According to r²SCAN+D4, InGaSSe2 in Cc, no. 9 (remark: doubtful: it includes the strain energy of another functional's geometry) has an alloy formation enthalpy from the I41md parent compounds In2SSe2 and Ga2SSe2 of -2.347 meV/atom.